Calculated properties

gas-phase proton-transfer reaction MoCl4F + HF → MoCl3F2 + HCl; transition-state theory with Eckart tunneling on ωB97M-V//ωB97X-D3(BJ) (remark: this method missed its lab check on rates); log10(k∞/cm³ molecule⁻¹ s⁻¹) at 100 °C -14.9; log10(k∞/cm³ molecule⁻¹ s⁻¹) at 200 °C -14.5; log10(k∞/cm³ molecule⁻¹ s⁻¹) at 300 °C -14.2; log10(k∞/cm³ molecule⁻¹ s⁻¹) at 400 °C -14.0
SiO2(101) (α-cristobalite, 4.9 single silanols/nm²), reaction O-H* + Nb(OEt)5 → O-Nb(OEt)4* + EtOH (first ligand exchange), simulation cell of area 1.63 nm²; HSE06-D3(BJ)//r2SCAN+rVV10 (remark: not checked against measurements); E_ads before reaction (negative = bound) -1.55 eV; reaction energy after byproduct desorption, relative to the separated reactants -1.07 eV; reaction energy from separated reactants to separated products at the most favorable site found -1.40 eV; pre-desorption reaction energy E_rxn (vs. separated reactants) -1.95 eV; gaseous product desorption energy 0.88 eV
non-crystalline In-Zn oxide of metal composition In:Zn = 1:3, O atom (neighbours Zn at 1.90 Å (which has 4 O), Zn at 1.92 Å (4 O), Zn at 2.01 Å (4 O), Zn at 2.06 Å (5 O)), defect-free quenched configuration #5, spectral broadening 1 eV, measured ZnO peak used as the energy calibration standard; r2SCAN with half a core hole (remark: such values missed their lab check; a learned potential made the glass); O K-edge absorption onset at a cross section of 0.25 Mb 531.94 eV; intensity-weighted mean energy of the O K-edge absorption (528–548 eV) 539.14 eV; photon energy of the 1st of 3 absorption maxima at the oxygen K edge 534.4 eV; O K-edge photoabsorption peak location (no. 2 of 3) 542.0 eV; position of the 3rd of 3 oxygen K-edge X-ray absorption peaks 544.3 eV
pristine (110) face of RuO2, ordered monolayer of the amine C8H19N (R-NH2 → RNH2*, R = octyl), 3.4 molecules/nm², 2 per cell; rev-vdW-DF2 (remark: this kind of calculation missed its lab check; r2SCAN+rVV10's magnetism here may be an artefact; such tilts were far too large; without spin, though the layer may be magnetic); average cant angle of the tails, measured from the surface normal 55.5 deg
B4 ZnO, Ag–vacancy defect pair (Ag(Zn)–V(Zn)), charge -2, spin 1/2, about Cs symmetry, nucleus: Ag with 4 O at 1.97 to 2.39 Å, part of the defect and with the most spin; HSE (remark: transition-metal guests' couplings missed their lab check; the orbital term is left out, and may be large); principal ¹⁰⁷Ag hyperfine coupling constant of smallest magnitude -108 MHz; intermediate-magnitude principal value of the ¹⁰⁷Ag hyperfine tensor -125 MHz; strongest principal component of the silver-107 hyperfine interaction -212 MHz; core-polarization part of the isotropic ¹⁰⁷Ag hyperfine coupling 14.0 MHz
bare, unpassivated (100) TiN, surface Ti atom (bonded to 5 N, and to O of the adsorbate; 0.2 Å above the adsorbate-free surface's top heavy atom) beside the adsorbed product of the step Ti(OiPr)4 → Ti(OiPr)3* + OiPr*, surface concentration Γ = 0.86 nm⁻²; r2SCAN ΔSCF on r2SCAN+rVV10 geometries (remark: its lab check passed, but had no case like this; not fully relaxed in its magnetic state; the product may have lower forms); Ti 2p3/2 core-level shift with respect to the substrate line 0.21 eV; initial-state contribution to the Ti 2p3/2 core-level shift relative to the substrate peak 0.72 eV; final-state relaxation term in BE(Ti 2p3/2) − BE(substrate Ti 2p3/2) -0.51 eV
bare hexagonal La2O3(0001), ordered monolayer of the amine C12H27N (R-NH2 → RNH2*, R = dodecyl), 4.99 molecules/nm², 2 per cell; optB88-vdW on rev-vdW-DF2 geometries (remark: not checked against measurements); energy of reaction per attached molecule starting from the unfunctionalised substrate and the gas (negative if downhill) -1.73 eV
a-InGaZnO (In:Ga:Zn = 2:1:2), O atom (neighbours Ga at 1.86 Å (which has 5 O), Zn at 1.89 Å (5 O), Zn at 1.90 Å (4 O); 3.94 Å from the defect) at an O vacancy (charge +2; the missing O was bonded to 3 In and 1 Zn; nearest metals Zn at 2.0 Å, In at 2.2 Å, In at 2.6 Å, Zn at 2.8 Å and In at 3.2 Å); HSE06 ΔSCF on r2SCAN geometries (remark: not checked against measurements; a learned potential made the glass; without the cell's charged background, about 0.2 eV higher per unit of positive charge); ΔBE(O 1s) relative to the O mean in the defect-free film -0.41 eV
Ge(111), with one H on each top Ge atom, after adsorbing 4.8 H per nm², removal of one surface atom as GeH3(g), 1.25 nm² cell; RPBE//r2SCAN+rVV10 (remark: not checked against measurements; a rebuilt layer, which a real surface needn't reach; an upper bound); lowest removal energy found among the sites, with any ligands supplied by the surface 2.23 eV
conversion of adsorbed amidine HMe-amd to adsorbed amidinate Me-amd plus adsorbed H on RuAl(110), Al/Ru-terminated, HMe-amd: N,N'-dimethylacetamidine, Me-amd: N,N'-dimethylacetamidinate; r2SCAN+rVV10//rev-vdW-DF2 (remark: not checked against measurements; the slab's lower magnetic state isn't used); reaction energy E_rxn, non-interacting separate adsorbates -0.35 eV
4H-SiC, C–N defect pair (C(Si)–N(C)), 4H, q = 0, Cs symmetry; RPBE at r2SCAN's lattice; ⟨d(C–C)⟩ over 3 C neighbors of the defect C 1.563 Å; average distance between the defect N atom and 3 neighboring Si atoms 1.778 Å
interstitial O atom in the vicinity of the a-Al2O3/a-In3GaZn2O8 interface, 6.2 Å inside amorphous In3GaZn2O8 from interface 2, 1×In + 2×O bonding in charge state +2, 2×In + 1×Zn in charge state -2; TASK (remark: one site in one model; a metastable level in HSE06; the glass itself may hold the carrier; the defect moves or rebonds away from this site; its depth differs with its charge; the same calculation in HSE06 missed its lab check); Et − Ev (0/-1), a-In3GaZn2O8 0.71 eV
CH3CHCHC on Pt(111); rev-vdW-DF2 (remark: this method missed its lab check); ΔEf [CH4(g)/H2(g) reference] 3.01 eV
monoclinic HfO2, Sr–Cu defect pair (Sr(Hf)–Cu(i)), charge 0, spin 1/2, about C1 symmetry, nucleus: Cu with 4 O at 1.90 to 1.93 Å and 2 Hf at 2.55 Å, part of the defect and with the most spin; r2SCAN on HSE06 geometries; net spin within the atom's Voronoi cell 0.562 electrons
H-saturated diamond(111) with every topmost C atom capped by one H, etch step (*C)3CH + HF(g) → (*C)2CHF + *CH (HF breaking the C-C back bond), in-plane cell area of 0.88 nm²; HSE06-D3(BJ)//r2SCAN+rVV10 (remark: not checked against measurements); E_ads of the reactant (negative if bound) -0.11 eV; energy of reaction (infinitely separated reactants to product) 5.06 eV
corundum-type Ga2O3, Ni at the Ga position, charge state -1, 2 unpaired electrons, free-carrier scattering neglected, defect concentration 1 × 10²⁰ cm⁻³, directionally averaged; HSE06 (partly with r2SCAN force constants) + T-matrix and Boltzmann transport (remark: the same calculation in r2SCAN missed its lab check on dopants that give free carriers; the defect's scattering is probably a little low; leaves out scattering by the defect's spin or reorientation); loss of lattice thermal conductivity (LTC) at room temperature 1.5 %; increase in thermal resistivity at room temperature 1.1 m K/kW
gas-phase ion-pair formation e⁻ + YH(NEtMe)2 → Y(NEtMe)2⁺ (rearranged) + H⁻ + e⁻; r2SCAN-D4//ωB97X-D3(BJ) (remark: not checked against measurements); thermochemical threshold Eth(0 K) 7.11 eV
W on Al sites at the coincidence-matched interface of bilayer graphene with Al3Sc(111), lowest-energy site, 1 solute per 0.87 nm², 3:16 surface-cell match, 30° rotation, graphene strained 1.8% and 1.8%; r2SCAN+rVV10 (remark: an idealized interface, with no sites tried inside the graphene); distance from the W solute to the nearest Al atom 2.80 Å; distance from the W solute to the nearest Sc atom 2.86 Å; Bader charge of the W solute -1.92 e; Voronoi atomic volume of segregated W 16.3 Å^3
a single Sn adatom on monolayer 1T-SnS2; r2SCAN+rVV10 (remark: may depend on the cell and k-mesh); nearest-neighbour distance to S at the preferred adsorption site 2.61 Å; vertical distance above the outermost atom of the clean surface, at the minimum-energy site 1.66 Å; Bader charge at the lowest-energy site 1.04 e; adatom local spin magnetic moment, magnitude, by Hirshfeld analysis at the energetically most favourable site 0.06 μB
NbAl3 (I4/mmm), interstitial P, under 1 bar each of PH3 and H2, if no compound forms; r2SCAN+rVV10 on rescaled r2SCAN geometries (remark: not checked against measurements); log₁₀ ceq (dissolved P atoms per host atom, T = 100 °C) -52.2; log₁₀ ceq (dissolved P atoms per host atom, T = 400 °C) -28.5; log₁₀ ceq (dissolved P atoms per host atom, T = 800 °C) -17.4
pristine (110) face of NiAl, ordered monolayer of the phosphonic acid C11H23O3P (R-PO(OH)2 → RPO3H* + ½ H2, R = undec-10-enyl), 4.33 molecules/nm², 1 per cell; rev-vdW-DF2 (remark: this kind of calculation missed its lab check; such tilts were far too large); tail tilt angle θ from the surface normal 37 deg
wurtzite AlN (P63mc), Ge on Al's site next to Zr on Al's site, charge -1, spin 1/2, about Cs symmetry; DD-PBE0 on HSE06 geometries; net spin magnetization summed over all Al sites 0.15 electrons; net spin magnetization summed over all Ge sites 0.13 electrons; net spin magnetization summed over all N sites 0.25 electrons; net spin magnetization summed over all Zr sites 0.47 electrons
α-Al2O3 (R-3c, no. 167), Pb at the Al position, total spin moment of 1 μB in the 0 charge state and 0 μB in the -1 charge state; DD-r2SCAN (remark: such barriers missed their lab check, and real ones can be far lower); classical barrier to electron trapping by the defect in charge state 0, from configuration-coordinate curves 1.82 eV; Eb (Marcus), electron capture, q = 0 2.04 eV
complex of one nitrogen vacancy and 2 fluorine atoms near the interface of Al2O3 on GaN(0001), 0.9 Å from the Al2O3/N-face GaN(000-1) interface (interface 2), on the GaN side; r²SCAN (remark: one site in one model; includes a wider rearrangement of the stack; its depth differs with its charge; not checked against measurements); energy required to remove 2 F as free atoms, with the charge staying at +1 9.42 eV; binding energy w.r.t. 2 gas-phase F atoms (positive when bound), mid-gap Fermi level of GaN 9.42 eV; binding energy relative to 2 free F atoms (positive if bound), Fermi level at the CBM of GaN 9.42 eV
single Na adatom on freestanding graphene with one C vacancy, lattice expanded 4% in both in-plane directions; r2SCAN+rVV10 (remark: not checked against measurements); energy barrier for passing through the monolayer from the landing site 3.93 eV
MgZnO2 (Pmc21) with 6.25% of the Mg sites occupied by Ta (1.3×10²¹ cm⁻³), ordered alloy, periodic array of neutral dopants, at the undoped r2SCAN lattice, site symmetry 1, no spin-orbit coupling; r²SCAN (remark: not checked against measurements; another form is close in energy, and other methods may prefer it); calculated mean energy of the Ta d level in the gap (above the valence band edge) 2.18 eV; calculated bottom of the Ta d level in the gap (above the valence band edge) 2.12 eV; calculated top of the Ta d level in the gap (above the valence band edge) 2.23 eV; filling of the Ta d level in the gap 100 %; share on Ta of the Ta d level in the gap 29 %
yttrium-doped wurtzite AlN (8.33% of cation sites), (0001) thin film, +1% epitaxial strain, one Al44Y4N48 SQS supercell, lowest unconstrained path found for ferroelectric switching of 48 f.u.; r2SCAN+rVV10 (remark: not checked against measurements); transition-state energy for polarization switching, relative to the initial polar state 68.6 meV per formula unit
hydroxylated bixbyite In2O3(111), with 3.4 bridging OH per nm², surface In atom (bonded to 5 O, and to F of the adsorbate; 1.4 Å below the adsorbate-free surface's top heavy atom; one of 2 alike) beside the adsorbed product of the step O-H* + WF6 → O-WF5* + HF, coverage 0.56 per nm²; r2SCAN ΔSCF on r2SCAN+rVV10 geometries (remark: its lab check passed, but had no case like this; the product may have lower forms); In 3d5/2 core-level shift with respect to the substrate line 0.34 eV; initial-state contribution to the In 3d5/2 core-level shift relative to the substrate peak 0.24 eV; final-state relaxation term in BE(In 3d5/2) − BE(substrate In 3d5/2) 0.10 eV
otherwise H-terminated Si(001)-(2×1), reaction GeH3SiH3(g) → GeH2SiH3* + H* (dissociative adsorption) at the two atoms of one dimer (bare Si and bare Si), simulation cell of area 2.36 nm²; transition-state theory on HSE06-D3(BJ)//r2SCAN+rVV10 (remark: r2SCAN+rVV10 missed its lab check on barriers); log10(r/s⁻¹) per free site from the gas at 1 Torr and 400 °C 4.4; log10(r/s⁻¹) per free site from the gas at 1 Torr and 600 °C 3.8; log10(r/s⁻¹) per free site from the gas at 1 Torr and 800 °C 3.4; log10(r/s⁻¹) per free site from the gas at 1 Torr and 1000 °C 3.2; log10 of the first-order rate constant in s⁻¹ for barrier crossing from the adsorbed state at 400 °C 10.9; log10 of the first-order rate constant in s⁻¹ for barrier crossing from the adsorbed state at 600 °C 11.2
a-InGaZnO (In:Ga:Zn = 1:2:1), In atom (with a share of the trapped electrons; neighbours O at 2.20, 2.31, 2.38 and 2.39 Å; nearest metal Zn at 2.74 Å; 3.99 Å from the defect) at interstitial H (charge -1; as a hydroxyl; nearest metals Zn at 2.5 Å, Ga at 2.5 Å, Ga at 2.6 Å, Zn at 2.9 Å and Ga at 3.1 Å); LAK on r2SCAN geometries (remark: such values missed their lab check, which had only other elements; a learned potential made the glass; it may ionize in a larger cell; metals trap two of the electrons, and in HSE06 such forms are almost never as stable as charge +1; includes a lasting rearrangement of the glass; the sign means little, as η is near 1); ¹¹⁵In C_Q -206 MHz; η (EFG) 0.97
BN (F-43m), C on B's site at the perfect screw dislocation, Burgers vector 1/2⟨110⟩, line along ⟨110⟩, lowest core structure found, one defect per 10.2 Å of line; HSE06 on r2SCAN geometries (remark: the same calculation in r2SCAN missed its lab check in Si); binding energy to the dislocation (positive = attractive) at a Fermi level 1.71 eV above the VBM 0.87 eV; binding energy to the dislocation (positive = attractive) at a Fermi level 4.51 eV above the VBM 4.28 eV
AlP (F-43m) with Te on 3.12% of the P sites (7.6×10²⁰ cm⁻³), periodic array of neutral dopants, at the undoped r2SCAN lattice, no spin-orbit coupling; HSE06 on r2SCAN geometries (remark: not checked against measurements); VBM shift upon doping, with host-core alignment -0.037 eV; remaining spectral weight at the top of the valence band 100 %; Te-projected weight of the valence-band edge 3.8 %; doping-induced conduction band edge shift (aligned at the host cores) -0.082 eV; spectral weight PKm(k) of the conduction band edge state 99 %; percentage contribution of tellurium to the conduction band minimum (CBM) 2.5 %